First-principles data

According to rev-vdW-DF2, solid Cr(C10H12O)(CO)3 (C10H12O has SMILES OC1CCCc2ccccc21) (molecular crystal, sp. gr. P21/c, Z(primitive) = 8) has an average Cr–C bond length of 2.094 Å, a closest intermolecular O···H contact of 1.76 Å, a closest intermolecular C···H contact of 2.61 Å, a shortest nonbonded O...O distance between molecules of 2.74 Å and a closest intermolecular Cr···C contact of 4.33 Å.